Simulation summary

orthorhombic TlBF4 in Pnma, No. 62, CB electrons by r2SCAN with spin–orbit coupling → thermopower at 300 K for a doping level of 1e+18 cm⁻³ -549 μV K⁻¹, thermopower at 300 K for a doping level of 1e+19 cm⁻³ -352 μV K⁻¹, thermopower at 300 K for a doping level of 1e+20 cm⁻³ -168 μV K⁻¹, thermopower at 300 K for a doping level of 1e+21 cm⁻³ -58 μV K⁻¹
tetragonal Ca4GeP4 in P42/nmc, No. 137, CB electrons by r2SCAN with spin–orbit coupling (remark: The undoped crystal's own electrons and holes change the coefficient by 10 μV/K or more up to 10¹⁸ per cm³ at 600 K and up to 10¹⁹ at 900 K, and the second set's often at heavier doping and lower temperature too. Those values hang on the gap, and on giving electrons and holes the same relaxation time. r2SCAN usually makes a gap too narrow. HSE06 gives these bands a gap of 0.79 eV) → thermopower at 300 K for a doping level of 1e+18 cm⁻³ -415 μV K⁻¹, thermopower at 300 K for a doping level of 1e+19 cm⁻³ -224 μV K⁻¹, thermopower at 300 K for a doping level of 1e+20 cm⁻³ -73 μV K⁻¹
cubic ordered Ga0.25Al0.75N in P-43m, No. 215, hole carriers by HSE06 with spin–orbit coupling → thermopower at 300 K for a doping level of 1e+18 cm⁻³ 722 μV K⁻¹, thermopower at 300 K for a doping level of 1e+19 cm⁻³ 524 μV K⁻¹, thermopower at 300 K for a doping level of 1e+20 cm⁻³ 326 μV K⁻¹, thermopower at 300 K for a doping level of 1e+21 cm⁻³ 138 μV K⁻¹
rhombohedral B4C, CB electrons by HSE06 with spin–orbit coupling → thermopower at 300 K for a doping level of 1e+18 cm⁻³ -659 μV K⁻¹, thermopower at 300 K for a doping level of 1e+19 cm⁻³ -461 μV K⁻¹, thermopower at 300 K for a doping level of 1e+20 cm⁻³ -266 μV K⁻¹, thermopower at 300 K for a doping level of 1e+21 cm⁻³ -100 μV K⁻¹
HfZrO4 in P-4m2, electrons by HSE06 with spin–orbit coupling → thermopower at 300 K for a doping level of 1e+18 cm⁻³ -496 μV K⁻¹, thermopower at 300 K for a doping level of 1e+19 cm⁻³ -301 μV K⁻¹, thermopower at 300 K for a doping level of 1e+20 cm⁻³ -129 μV K⁻¹, thermopower at 300 K for a doping level of 1e+21 cm⁻³ -77 μV K⁻¹
tetragonal LiSiBO4 in I-4, No. 82, hole carriers by HSE06 with spin–orbit coupling → thermopower at 300 K for a doping level of 1e+18 cm⁻³ 748 μV K⁻¹, thermopower at 300 K for a doping level of 1e+19 cm⁻³ 550 μV K⁻¹, thermopower at 300 K for a doping level of 1e+20 cm⁻³ 354 μV K⁻¹, thermopower at 300 K for a doping level of 1e+21 cm⁻³ 177 μV K⁻¹
rhombohedral Sr3ZnPtO6 in R-3c, No. 167, CB electrons by HSE06 with spin–orbit coupling → thermopower at 300 K for a doping level of 1e+18 cm⁻³ -642 μV K⁻¹, thermopower at 300 K for a doping level of 1e+19 cm⁻³ -449 μV K⁻¹, thermopower at 300 K for a doping level of 1e+20 cm⁻³ -287 μV K⁻¹, thermopower at 300 K for a doping level of 1e+21 cm⁻³ -179 μV K⁻¹
orthorhombic LiBaGe2 in Pnma, No. 62, hole carriers by HSE06 with spin–orbit coupling → thermopower at 300 K for a doping level of 1e+18 cm⁻³ 1 μV K⁻¹, thermopower at 300 K for a doping level of 1e+19 cm⁻³ 1 μV K⁻¹, thermopower at 300 K for a doping level of 1e+20 cm⁻³ 0 μV K⁻¹, thermopower at 300 K for a doping level of 1e+21 cm⁻³ -1 μV K⁻¹